Calculated properties

PBEsol ΔSCF on r2SCAN+rVV10 geometries run on bare CoSi2(111), ending in a Si-Co-Si trilayer, surface Si atom (bonded to 3 Co and 2 Si, and to N and Sn of the adsorbate; 0.1 Å above the adsorbate-free surface's top heavy atom) beside reacted Sn(NMe2)4 (split into C6H18N3Sn (on Co and Si) and C2H6N (on Si)), coverage 0.91 per nm² (remark: its lab check passed, but had no case like this; other products may be lower) finished: Fermi-referenced Si 2p3/2 XPS binding energy calibrated to a single measured peak = 99.68 eV, binding energy offset of the silicon 2p3/2 photoemission peak from the substrate's own peak = 0.10 eV
PBE0-D3(BJ)/SMD//B3LYP-D4 run on the aqueous reaction HF + GeH2(OH)(SiH3) → GeH2F(OH) + SiH4, undissociated molecules at 1 mol/L in pure water, no explicit solvent (remark: checked against only a few measurements; the continuum hydrates HF too weakly) finished: reaction Gibbs energy Δ_rG at 25 °C = -51.2 kJ/mol
PBEsol ΔSCF on HSE06 geometries run on HfO2/SiO2 gate stack on Si0.75Ge0.25(001) biaxially strained to Si, Si atom (bonded to 1 H at 1.49 Å, 2 Si at 2.36 to 2.44 Å and 1 Ge at 2.41 Å; 0.5 Å into the Si0.75Ge0.25 from the Si0.75Ge0.25/SiO2 interface at the channel's upper face) in a stack (remark: atoms' shifts narrowly missed their lab check; one small model of the interface; the alloy is an ordered stand-in; the frozen core made Si's shifts 12% too large in test molecules) finished: core-level shift (CLS) of Si 2p from its mean binding energy at interior sites of the Si0.75Ge0.25 = 0.17 eV, ΔE_B(Si 2p, initial state) relative to the Si0.75Ge0.25 interior mean = -0.01 eV, final-state contribution to the Si 2p core-level shift relative to the mean line inside the Si0.75Ge0.25 = 0.18 eV
r2SCAN+rVV10 run on amorphous phase of Al3O3N, reaction Al-N + H2O → Al-OH + H-N of one molecule with one Al-N bond, at a representative 1.78 Å Al–N bond, with the attacked Al coordinated by 2 O and 2 N, and the leaving N by 4 Al at 94°, 110° and 116° to that bond (remark: a learned potential made the glass; other bonds change too) finished: change in zero-point energy on forming the prereaction complex from the gas-phase molecule and the empty glass = 0.13 eV
HSE06 on r2SCAN geometries run on non-crystalline In–Ga–Zn oxide with [In]:[Ga]:[Zn] = 2:1:2, In atom (bonded to 4 O; to 5 O without the defect; 2.50 Å from the defect) at an O vacancy holding one H (charge +1; as H on metal; the missing O was bonded to 3 In and 1 Ga; nearest metals Ga at 1.8 Å, In at 2.4 Å, In at 2.5 Å, In at 2.5 Å and Ga at 3.6 Å) (remark: such values missed their lab check, which had only other elements; a learned potential made the glass) finished: indium-115 quadrupolar coupling C_Q = -270 MHz
LAK on r2SCAN geometries run on low-density amorphous structure of InGaZnO4 at 5.53 grams per cubic centimetre, O atom (bonded to 2 In and 1 Ga; 3.33 Å from the defect) at an O vacancy holding one H (charge +1; as H on metal; the missing O was bonded to 1 In, 1 Ga and 2 Zn; nearest metals Ga at 1.9 Å, Zn at 2.0 Å, In at 2.3 Å, Zn at 2.6 Å and Ga at 3.5 Å) (remark: such values missed their lab check; a learned potential made the glass) finished: NQCC C_Q for ¹⁷O = 3.99 MHz
RPBE//rev-vdW-DF2 run on atomic I adsorbed on Si-terminated MnP-type RhSi(011) (axes b < a < c) (remark: the same calculation in rev-vdW-DF2 missed its lab check) finished: E_ad (negative = bound) = -1.91 eV, E_f (vs. HI(g), H2(g)) = -0.88 eV
B2GP-PLYP-D3(BJ)//ωB97X-D3(BJ) run on gaseous Mn(iPr-amd), name: (N,N'-diisopropylacetamidinato)manganese (remark: the quintet is spin-contaminated, so the true gap may differ much) finished: quintet electronic energy relative to the septet = 0.54 eV